DFT results

According to r2SCAN, the Zr(Hf)–In(Hf) pair in monoclinic HfO₂ in P2₁/c (charge -1) has a q_Bader(O) for one atom 2.9 Å from the defect center (higher of 2 distinct values at this distance) of -1.30 e, a q_Bader(O) averaged over 2 atoms 3.0 Å from the defect center of -1.32 e, a Bader charge of one Hf atom 3.1 Å from the defect center of 2.64 e, a Bader charge of one O atom 3.3 Å from the defect center of -1.35 e, a Bader charge of one O atom 3.7 Å from the defect center of -1.33 e and a Bader charge of one O atom 3.8 Å from the defect center of -1.36 e.
At the ωB97M-V/SMD//B3LYP-D4 level, transition state 1 in the aqueous-phase Mo–O scission of the MoO₃ model cluster MoO₂(OH)-OMoO₂OH by HF (no further explicit waters, etchant at 1 mol/L, a path on which the metal first binds the new group; at this point: Mo-F forms and H transfer) shows a WBI(Mo–O_leaving) of 0.53, a charge of the central Mo in Knizia's intrinsic atomic orbital scheme of 1.94 e, a net atomic charge of the leaving O from IAO population analysis of -0.75 e and a WBI of the forming Mo–F bond of 0.21.